DFT results

At the r2SCAN+rVV10 on rescaled r2SCAN geometries level, vacancy-trapped bromine in iridium (Fm-3m) (Br coordinated by 12 Ir) (remark: not checked against measurements; the small cell strains the interstitial, raising its energy) shows a ZPE-uncorrected E_bind(Br_i–vacancy) with attraction taken as positive of 8.13 eV and an energy released when the vacancy captures an interstitial Br atom (positive if exothermic, with r²SCAN zero-point correction) of 8.19 eV.

According to RPBE on rescaled r2SCAN geometries, Br bound to the Cu vacancy in copper dialuminide (I4/mcm) (Br with 6 Al and 2 Cu neighbors, one Al having left its site to become an antisite on the Cu sublattice) (remark: not checked against measurements; the small cell strains the interstitial, raising its energy) has a ZPE-uncorrected E_bind(Br_i–vacancy) with attraction taken as positive of 1.07 eV and an energy released when the vacancy captures an interstitial Br atom (positive if exothermic, with r²SCAN zero-point correction) of 1.08 eV.

At the r2SCAN meta-GGA level, Br trapped at a vacancy of Ni in NiAl (Pm-3m) (Br next to 8 Al and 6 Ni) (remark: not checked against measurements; the small cell strains the interstitial, raising its energy) shows a ZPE-uncorrected E_bind(Br_i–vacancy) with attraction taken as positive of 3.91 eV and an interstitial Br–vacancy binding energy including zero-point energy (positive = attractive) of 3.93 eV.